First-principles data

1. Pt3Ir2Al in Cmmm: DFT (r2SCAN) compression modulus 276 GPa
2. KTiTe2 in #160: DFT-PBEsol compression modulus 34 GPa
3. Al7As3Sb4 in R3: PET-MAD-S 1.6 (machine-learned potential) compression modulus 57 GPa
4. Li2In2SiS6 in #9: hybrid DFT (HSE06) compression modulus 29 GPa
5. Rb8AgAuBr6 in #71: PET-OMAD-S (machine-learned potential) compression modulus 12 GPa
6. YbRuSe3 in #62: SevenNet-0 (machine-learned potential) (remark: doubtful: it relaxed to a cell whose proportions differ from the given one's by over 8%) compression modulus 80 GPa
7. HfVSeTe3 in #6, in the HfNbSeTe3 lattice: rVV10 compression modulus 28 GPa
8. Mo3Co2Cu3 in #155, in the Mo3Rh2Cu3 lattice: DFT (r2SCAN) compression modulus 140 GPa
9. wurtzite-derived Mg2SbN3: PET-OMat-S+D3(BJ) (machine-learned potential) compression modulus 118 GPa
10. Lu2ScNbO7 in #8: MACE-MPA-0 (machine-learned potential) compression modulus 110 GPa
11. Cd3Be3S2Se4 in #156: SevenNet-0 (machine-learned potential) compression modulus 60 GPa
12. TaPt6Ni2 in C2/m: EAM (force field) compression modulus 251 GPa
13. L12 TiIr3, at 2 GPa: DFT (r2SCAN) compression modulus 329 GPa
14. B2AsN in P-4m2: hybrid DFT (HSE06) compression modulus 225 GPa
15. hcp Sc in P63/mmc: DFT-PBEsol compression modulus 57 GPa [measured: bulk modulus 56.7 GPa (α, hcp, 300 K)]
16. Ba2PdNiSb2 in #187: DFT (r2SCAN) compression modulus 55 GPa
17. ZnSc2SnO6 in #146: rigid-ion Morse (force field) compression modulus 174 GPa
18. Mg2Hf2Sc in #139: DFT (r2SCAN) compression modulus 68 GPa
19. Ca2ZnO3 in #71: hybrid DFT (HSE06) compression modulus 129 GPa
20. LaHBrI in #164: rev-vdW-DF2 compression modulus 24 GPa
21. La8O8Te3S in P4/mmm: MACE-MPA-0 (machine-learned potential) compression modulus 68 GPa
22. Ti6N6TeS2 in #162: hybrid DFT (HSE06) compression modulus 172 GPa
23. Co5Cu4 in #139: PET-OMat-S (machine-learned potential) compression modulus 174 GPa
24. LiNbRhIn in #216: DFT-PBEsol compression modulus 153 GPa